Compound	Space group	Case	Functional	Remark	Result
triclinic CuWO4	P-1	(110) surface, 10.3 Å film	HISS	not the ground state	net moment 0.17 μB/atom
InAlAsSb	No. 160	(11-20) face, 10.8 Å film	PBEsol	-	surface energy 0.49 J/m2
Pt2AuSn4	No. 166	-	LDA	doubtful: it includes the strain energy of another functional's geometry	energy of formation -0.46 eV/atom
Pt2Ag3	R-3m	(10-11) surface, 7.2 Å film	PBEsol	-	work function 4.88 eV
BaMgPt2In	No. 119	-	SOGGA	-	density of states within about 0.4 eV of the Fermi level 0.477 states/eV per atom
CsCl-type SmTl	-	(110) face, 13.7 Å film	PBEsol	-	density of states within about 0.2 eV of the Fermi level 5.231 states/eV per atom; spin polarisation near the Fermi level 88.18 %; largest spin moment on one atom 5.810 μB
In2Ga2AlSb5	I-4m2	-	HSE06	-	computed band gap 0.72 eV
PdNi6	R-3m	-	LDA	-	density of states within about 0.2 eV of the Fermi level 1.724 states/eV per atom; spin polarisation near the Fermi level -78.10 %; largest spin moment on one atom 0.681 μB
HfCo2Ga	No. 123	-	HSEsol	doubtful: the average over energy may be far from the value at the Fermi level itself, and can even change the other way	density of states within about 0.4 eV of the Fermi level 0.346 states/eV per atom
FeCoNi6	No. 225	-	MACE-MPA-0 (machine-learned potential)	-	Poisson's ratio (Hill average) 0.289; longitudinal speed of sound in a polycrystal 6.380 km/s; transverse speed of sound in a polycrystal 3.476 km/s; elastic Debye temperature 518.2 K
LiZrRhSn	No. 216	neutral Li-on-Zr antisite defect, 32-atom cell, from the pure elements	HSE06	doubtful: it includes the strain energy of another functional's geometry	defect formation energy 2.56 eV
RbAuSeS2	No. 15	(110) face, 10.9 Å film	LDA	doubtful: it includes the strain energy of another functional's geometry	surface energy 0.34 J/m2